DFT results

formula	symmetry	case	method	remark	result	lab value
RhPt3	Pm-3m	+2.4% biaxial strain in the (001) plane	DFT (r2SCAN)	-	lowest ω_opt(Γ) (< 0 if imaginary) 108.7 cm⁻¹	-
monoclinic Ge4Si5C3	Cm	-	DFT (PBEsol)	-	atomic volume 18.6 Å3/atom	-
Sr2Sn2SeS3	I4/mmm	-	DFT (PBEsol)	-	theoretical bandgap energy 0.00 eV	-
Mg2Cd3InCu2	C222	-	hybrid DFT (HSE06)	doubtful: it includes the strain energy of another functional's geometry	E_form 0.00 eV per atom	-
tetragonal InGaB2N4	I-42m	-	DFT (r2SCAN)	-	theoretical minimum direct band gap 2.359 eV	-
tetragonal FeAgCu2	I-4m2	-	MACE-MPA-0 (machine-learned potential)	-	lowest ω_opt(Γ) (< 0 if imaginary) 113.5 cm⁻¹	-
rhombohedral SrMgNi4Sn2	R-3m	-	OFR2	-	D(E) averaged from about 0.2 eV below to about 0.2 eV above E_F 0.609 states/eV per atom	-
triclinic In2AlGaSe4	P1	-	hybrid DFT (HSE06)	-	theoretical bandgap energy 0.67 eV	-
rhombohedral Mo2GaC	R3m	-	DFT (r2SCAN)	-	a 3.027 Å; lattice parameter c 19.92 Å; density 8.620 g/cm³; mean nearest-neighbour distance 2.271 Å	Mo2GaC (P63/mmc): density = 8.79 g/cm³ (theoretical density from lattice parameters)
tetragonal LaPt2SbAs	P4/nmm	-	DFT (r2SCAN)	-	density 11.28 g/cm³; mean nearest-neighbour distance 2.742 Å; a 4.616 Å; lattice parameter c 10.03 Å; mean first-shell distance ⟨R⟩ for the Pt site 2.605 Å	-
rhombohedral AgSn2Sb	R-3m	-0.5% (0001) biaxial strain	DFT (r2SCAN)	-	strain along the (0001) plane normal 0.722 %	-
orthorhombic Ga2SbP2As	Pmm2	-	DFT (r2SCAN)	-	E_form -0.05 eV per atom	-
inverse Heusler Fe2CoSi	-	+3% biaxial (001) strain at constant perpendicular cell length	DFT (PBEsol)	-	D(E) averaged from about 0.2 eV below to about 0.2 eV above E_F 0.449 states/eV per atom; avg. Fermi velocity v_F 3.792 10⁵ m/s; spin polarization near E_F 35.11 %; highest spin moment of any atom 2.641 Bohr magnetons; MAE per atom (> 0 for easy axis) -0.008 meV/atom; magneto-crystalline anisotropy energy (MAE) per volume (positive values favour an easy axis) -0.112 MJ/m³	-
triclinic V3Mn2ReCo3Pt3	P-1	+1.5% (100) biaxial strain	PET-OMat-S (machine-learned potential)	-	E_strain 6.086 meV/atom; average in-plane stress (tensile positive) 5.122 GPa	-
O3-NaCoO2	-	-0.5% [1-100] uniaxial strain	PET-OMat-S (machine-learned potential)	-	atomic volume 9.6 Å3/atom	-
rhombohedral NaUSe4	R-3m	-	WC	-	D(E) averaged from about 0.2 eV below to about 0.2 eV above E_F 1.058 states/eV per atom	-